First-principles data

| Crystal | Functional | Result |
|---|---|---|
| Pbcn Mo2C(010) on P63mc AlN(10-10) | r²SCAN+rVV10 | shortest nearest-neighbor distance across the interface 1.96 Å; interface dipole Δ 0.770 eV |
| R-3m SrNiF6(10-10) on Cmcm CaPtO3(010) | r²SCAN+rVV10 | shortest nearest-neighbor distance across the interface 1.85 Å; interface dipole Δ 5.76 eV |
| Au(110) (Fm-3m)/BaB₂O₄(11-20) (R3c) | r²SCAN+rVV10 | shortest nearest-neighbor distance across the interface 2.14 Å; interface dipole Δ 1.72 eV |
| TaN(10-11) (P-6m2)/ZnSiAs₂(110) (I-42d), fit 2 | r²SCAN+rVV10 | shortest nearest-neighbor distance across the interface 2.63 Å; interface dipole Δ -0.235 eV |
| Fm-3m NiSi2(111) on Fm-3m CaF2(111) | r²SCAN+rVV10 | shortest nearest-neighbor distance across the interface 2.24 Å; interface dipole Δ 1.95 eV |
| TaB₂(10-11) (P6/mmm)/Gd₂O₃(110) (Ia-3) | r²SCAN+rVV10 | shortest nearest-neighbor distance across the interface 1.47 Å; interface dipole Δ 2.32 eV |
| WSe₂(0001) (P6₃/mmc)/Ge(100) (Fd-3m) | r²SCAN+rVV10 | shortest nearest-neighbor distance across the interface 2.91 Å; interface dipole Δ -0.200 eV |
| ZrTe₂(0001) (P-3m1)/BaGeO₃(001) (P2₁2₁2₁) | r²SCAN+rVV10 | shortest nearest-neighbor distance across the interface 3.08 Å; interface dipole Δ 0.478 eV |
| Fm-3m Au(111) on I4/mmm Ba4Sb2O(001) | r²SCAN+rVV10 | shortest nearest-neighbor distance across the interface 2.78 Å; interface dipole Δ 2.34 eV |
| NbIr(101) (P4/mmm)/InGaO₃(0001) (P6₃/mmc) | r²SCAN+rVV10 | shortest nearest-neighbor distance across the interface 1.97 Å; interface dipole Δ 0.0652 eV |
| VRh₃(110) (Pm-3m)/InNbO₄(110) (P2/c) | r²SCAN+rVV10 | shortest nearest-neighbor distance across the interface 1.71 Å; interface dipole Δ -0.226 eV |
| P4/nmm InBi(001) on Pmc21 AlGaN2(010) [wurtzite (10-10)] | r²SCAN+rVV10 | shortest nearest-neighbor distance across the interface 2.50 Å; interface dipole Δ -0.365 eV |
| ScPt₃(100) (Pm-3m)/AlSb(100) (F-43m) | r²SCAN+rVV10 | shortest nearest-neighbor distance across the interface 2.41 Å; interface dipole Δ -0.167 eV |
| P21/m ZrSe3(001) on Fd-3m C(111) | r²SCAN+rVV10 | shortest nearest-neighbor distance across the interface 2.00 Å |
| Pt(110) (Fm-3m)/AlInAs₂(112) (P-4m2) [zincblende (110)], fit 3 | r²SCAN+rVV10 | shortest nearest-neighbor distance across the interface 2.35 Å; interface dipole Δ 0.885 eV |
| Pm-3m Ni3Si(100) on C2/m Y2Si2O7(110) | r²SCAN+rVV10 | shortest nearest-neighbor distance across the interface 1.92 Å; interface dipole Δ 1.55 eV |
| Fm-3m Ag(110) on I4/mmm Bi2O2Te(103) | r²SCAN+rVV10 | shortest nearest-neighbor distance across the interface 2.40 Å; interface dipole Δ 0.112 eV |
| Ni₃Se₂(01-12) (R32)/ZrO₂(100) (P4₂/nmc), fit 2 | r²SCAN+rVV10 | shortest nearest-neighbor distance across the interface 2.74 Å; interface dipole Δ 0.0304 eV |
| Cu(110) (Fm-3m)/LaLuO₃(111) (Pnma) | r²SCAN+rVV10 | shortest nearest-neighbor distance across the interface 1.93 Å; interface dipole Δ 2.20 eV |
| Pnma Co2Si(001) on R3m InSe(0001) | r²SCAN+rVV10 | shortest nearest-neighbor distance across the interface 2.26 Å; interface dipole Δ -0.484 eV |
| Ni₃S₂(10-11) (R32)/Sr₃P₄(100) (Fdd2), fit 3 | r²SCAN+rVV10 | shortest nearest-neighbor distance across the interface 2.16 Å; interface dipole Δ 0.986 eV |
| NbRh₃(110) (Pm-3m)/BaMg₂As₂(0001) (P-3m1) | r²SCAN+rVV10 | shortest nearest-neighbor distance across the interface 2.43 Å; interface dipole Δ 1.04 eV |
| ScGe(010) (Cmcm)/BaTiO₃(11-20) (R3m) | r²SCAN+rVV10 | shortest nearest-neighbor distance across the interface 1.96 Å; interface dipole Δ -0.721 eV |
| Fm-3m Pt(111) on C2/c GdNbO4(110) | r²SCAN+rVV10 | shortest nearest-neighbor distance across the interface 2.07 Å; interface dipole Δ 1.95 eV |